Q: What does r²SCAN+U give for tetragonal Na₂CaUF₈ (I-4m2)?
A: The site moments (U) is 1.70 μB.

Task: estimate the r2SCAN result for La2CrNpS6 (P21/c).
Answer: energy of formation -2.0 eV per atom

Task: estimate the r2SCAN result for CePmO2Te (I4mm).
Answer: energy of formation -3.2 eV per atom

Q: What does r2SCAN give for hexagonal Na₂MgPb (P6₃/mmc)?
A: The wavelength (dip in reflectance) is 420 nm and the reflectance (dip in reflectance) is 45 %.

Q: What does r2SCAN give for rhombohedral Ca₂BiHfO₆ (R3)?
A: The energy of formation is -2.8 eV per atom.

Q: What does r2SCAN give for monoclinic Zr₈NbBi₂ (C2/m)?
A: The resistivity times mean free path along worst axis is 36.5 ×10⁻¹⁶ Ω m².

Task: estimate the HSE06 result for monoclinic CeTb₂YN₄ (P2/m) (remark: 4f levels left out).
Answer: calculated band gap 0.0 eV

Q: What does r²SCAN+rVV10 give for Co3PdSe8 (C2/m)?
A: The energy of formation is -0.3 eV per atom.